Simulation summary

hybrid DFT (HSE06) gives HgCd2S2Se (P3m1) (-1.6% biaxial strain in the (0001) plane) a calculated lowest direct bandgap of 1.164 eV.